{"compound": "aluminum substituting for gallium together with added hydrogen near the amorphous Al2O3/amorphous InGaZnO4 interface", "system": "0.4 Å into the amorphous InGaZnO4 from interface 1", "method": "HSE06", "remark": "one site in one model", "integrated spin density in charge state +1 [μ_B]": 0.00}
{"compound": "Si vacancy near the SiO2/Si(001) interface (model 3)", "system": "0.6 Å into the Si from interface 2, at a site bonded to 2 O + 2 Si", "method": "HSE06", "remark": "one site in one model", "integrated spin density in charge state -2 [μ_B]": 0.00, "minimum cross-vacancy O-Si distance, q = -2 [Å]": 1.64}